formula & space group & method & net moment [μB per atom] \\
\hline
MnMgF$_4$ & C2/c, No. 15 & vdW-DF2 & 0.83 \\